Within PBE+D3(BJ), a two-dimensional structure of vulcanite (copper monotelluride) (3 monolayers) is found to have a calculated band gap Eg of 0.00 eV. ordered Zr0.5Ti0.5C in Pmmn was studied in DFT-LDA, where its calculated band gap Eg equals 0.00 eV. SiO2 in I41/amd was studied in GGA-PBE, where its calculated band gap Eg equals 5.76 eV. When SiO2 (phase not stated) is measured, the band gap is 9.0 eV (indirect). InPd2Sb in Pmn21 was studied in GGA-PBE, where its calculated band gap Eg equals 0.00 eV. Sc2YN3 in Immm was studied in HSE06 hybrid DFT, where its calculated band gap Eg equals 0.97 eV. In3Al3AsP2Bi3 in Cm was studied in GGA-PBEsol, where its calculated band gap Eg equals 0.00 eV. A two-dimensional structure of SnTaTe4 in P2/m (1L nanosheet) was studied in GGA-PBEsol, where its calculated band gap Eg equals 0.00 eV. The (110) surface of zinc-blende AlAs in F-43m (16.2 Å film) was studied in PBE+D4, where its calculated band gap Eg equals 1.04 eV. When bulk AlAs (F-43m) is measured, the band gap is 2.16 eV (298 K).